Mg₅Ni (C2/m, monoclinic) / r2SCAN / interband part of Im ε(ω) at a photon energy of 3 eV 7.4 / interband part of Im ε(ω) at a photon energy of 5 eV 1.7